First-principles data

With binary-encounter-Bethe (BEB) theory on G0W0 levels//ωB97X-D3(BJ), we obtain for gaseous AlMe2(NMe2) (name: (dimethylamido)dimethylaluminium) (remark: not checked against measurements) an electron collisional ionisation rate coefficient in a Maxwellian plasma with kT_e = 2 eV of 5.6e-16 m³/s, an electron collisional ionisation rate coefficient in a Maxwellian plasma with kT_e = 3 eV of 4.2e-15 m³/s, an electron collisional ionisation rate coefficient in a Maxwellian plasma with kT_e = 5 eV of 2.6e-14 m³/s and an electron collisional ionisation rate coefficient in a Maxwellian plasma with kT_e = 10 eV of 1.3e-13 m³/s. With binary-encounter-Bethe (BEB) theory on G0W0 levels//ωB97X-D3(BJ), we obtain for gaseous Si(nPr)F2 (name: difluoro(propyl)silicon) (remark: not checked against measurements) an electron collisional ionisation rate coefficient in a Maxwellian plasma with kT_e = 2 eV of 2.2e-16 m³/s, an electron collisional ionisation rate coefficient in a Maxwellian plasma with kT_e = 3 eV of 1.9e-15 m³/s, an electron collisional ionisation rate coefficient in a Maxwellian plasma with kT_e = 5 eV of 1.4e-14 m³/s and an electron collisional ionisation rate coefficient in a Maxwellian plasma with kT_e = 10 eV of 8e-14 m³/s. Calculations on gaseous Sb(CF3)Cl2 (name: dichloro(trifluoromethyl)antimony) with binary-encounter-Bethe (BEB) theory on G0W0 levels//ωB97X-D3(BJ) (remark: not checked against measurements) yield an electron collisional ionisation rate coefficient in a Maxwellian plasma with kT_e = 2 eV of 2.2e-16 m³/s, an electron collisional ionisation rate coefficient in a Maxwellian plasma with kT_e = 3 eV of 2.2e-15 m³/s, an electron collisional ionisation rate coefficient in a Maxwellian plasma with kT_e = 5 eV of 1.6e-14 m³/s and an electron collisional ionisation rate coefficient in a Maxwellian plasma with kT_e = 10 eV of 9.5e-14 m³/s. Calculations on gaseous GeH2 (name: germylene) with binary-encounter-Bethe (BEB) theory on G0W0 levels//ωB97X-D3(BJ) (remark: not checked against measurements) yield an electron collisional ionisation rate coefficient in a Maxwellian plasma with kT_e = 2 eV of 3.1e-16 m³/s, an electron collisional ionisation rate coefficient in a Maxwellian plasma with kT_e = 3 eV of 2.2e-15 m³/s, an electron collisional ionisation rate coefficient in a Maxwellian plasma with kT_e = 5 eV of 1.2e-14 m³/s and an electron collisional ionisation rate coefficient in a Maxwellian plasma with kT_e = 10 eV of 4.8e-14 m³/s. Calculations on gaseous VMe3 (name: trimethylvanadium) with binary-encounter-Bethe (BEB) theory on G0W0 levels//ωB97X-D3(BJ) (remark: not checked against measurements) yield an electron collisional ionisation rate coefficient in a Maxwellian plasma with kT_e = 2 eV of 5.3e-16 m³/s, an electron collisional ionisation rate coefficient in a Maxwellian plasma with kT_e = 3 eV of 3.9e-15 m³/s, an electron collisional ionisation rate coefficient in a Maxwellian plasma with kT_e = 5 eV of 2.3e-14 m³/s and an electron collisional ionisation rate coefficient in a Maxwellian plasma with kT_e = 10 eV of 1.1e-13 m³/s. Calculations on gaseous Ni(CO)2(NMe3) (name: dicarbonyl(trimethylamine)nickel) with binary-encounter-Bethe (BEB) theory on G0W0 levels//ωB97X-D3(BJ) (remark: not checked against measurements) yield an electron collisional ionisation rate coefficient in a Maxwellian plasma with kT_e = 2 eV of 1.1e-15 m³/s, an electron collisional ionisation rate coefficient in a Maxwellian plasma with kT_e = 3 eV of 5.7e-15 m³/s, an electron collisional ionisation rate coefficient in a Maxwellian plasma with kT_e = 5 eV of 2.9e-14 m³/s and an electron collisional ionisation rate coefficient in a Maxwellian plasma with kT_e = 10 eV of 1.4e-13 m³/s. Calculations on gaseous MgCpH (name: (cyclopentadienyl)hydridomagnesium) with binary-encounter-Bethe (BEB) theory on G0W0 levels//ωB97X-D3(BJ) (remark: not checked against measurements) yield an electron collisional ionisation rate coefficient in a Maxwellian plasma with kT_e = 2 eV of 6.8e-16 m³/s, an electron collisional ionisation rate coefficient in a Maxwellian plasma with kT_e = 3 eV of 4.7e-15 m³/s, an electron collisional ionisation rate coefficient in a Maxwellian plasma with kT_e = 5 eV of 2.6e-14 m³/s and an electron collisional ionisation rate coefficient in a Maxwellian plasma with kT_e = 10 eV of 1.2e-13 m³/s. With binary-encounter-Bethe (BEB) theory on G0W0 levels//ωB97X-D3(BJ), we obtain for gaseous Hf(SH)4 (name: tetrakis(sulfanyl)hafnium) (remark: not checked against measurements) an electron collisional ionisation rate coefficient in a Maxwellian plasma with kT_e = 2 eV of 7.7e-16 m³/s, an electron collisional ionisation rate coefficient in a Maxwellian plasma with kT_e = 3 eV of 6.1e-15 m³/s, an electron collisional ionisation rate coefficient in a Maxwellian plasma with kT_e = 5 eV of 3.7e-14 m³/s and an electron collisional ionisation rate coefficient in a Maxwellian plasma with kT_e = 10 eV of 1.8e-13 m³/s. Calculations on gaseous RuH2 (name: ruthenium dihydride) with binary-encounter-Bethe (BEB) theory on G0W0 levels//ωB97X-D3(BJ) (remark: not checked against measurements) yield an electron collisional ionisation rate coefficient in a Maxwellian plasma with kT_e = 2 eV of 6.7e-16 m³/s, an electron collisional ionisation rate coefficient in a Maxwellian plasma with kT_e = 3 eV of 4e-15 m³/s, an electron collisional ionisation rate coefficient in a Maxwellian plasma with kT_e = 5 eV of 2e-14 m³/s and an electron collisional ionisation rate coefficient in a Maxwellian plasma with kT_e = 10 eV of 7.8e-14 m³/s. With binary-encounter-Bethe (BEB) theory on G0W0 levels//ωB97X-D3(BJ), we obtain for gaseous CCl2Br2 (name: dibromodichloromethane) (remark: not checked against measurements) an electron collisional ionisation rate coefficient in a Maxwellian plasma with kT_e = 2 eV of 3.9e-16 m³/s, an electron collisional ionisation rate coefficient in a Maxwellian plasma with kT_e = 3 eV of 3.6e-15 m³/s, an electron collisional ionisation rate coefficient in a Maxwellian plasma with kT_e = 5 eV of 2.4e-14 m³/s and an electron collisional ionisation rate coefficient in a Maxwellian plasma with kT_e = 10 eV of 1.2e-13 m³/s. Calculations on gaseous TiCl3(OPh) (name: trichloro(phenoxo)titanium) with binary-encounter-Bethe (BEB) theory on G0W0 levels//ωB97X-D3(BJ) (remark: not checked against measurements) yield an electron collisional ionisation rate coefficient in a Maxwellian plasma with kT_e = 2 eV of 6.4e-16 m³/s, an electron collisional ionisation rate coefficient in a Maxwellian plasma with kT_e = 3 eV of 5.5e-15 m³/s, an electron collisional ionisation rate coefficient in a Maxwellian plasma with kT_e = 5 eV of 3.7e-14 m³/s and an electron collisional ionisation rate coefficient in a Maxwellian plasma with kT_e = 10 eV of 2e-13 m³/s. With binary-encounter-Bethe (BEB) theory on G0W0 levels//ωB97X-D3(BJ), we obtain for gaseous GeH2(NCMe) (name: (acetonitrile)dihydridogermanium) (remark: not checked against measurements) an electron collisional ionisation rate coefficient in a Maxwellian plasma with kT_e = 2 eV of 1e-15 m³/s, an electron collisional ionisation rate coefficient in a Maxwellian plasma with kT_e = 3 eV of 5.6e-15 m³/s, an electron collisional ionisation rate coefficient in a Maxwellian plasma with kT_e = 5 eV of 2.6e-14 m³/s and an electron collisional ionisation rate coefficient in a Maxwellian plasma with kT_e = 10 eV of 1e-13 m³/s.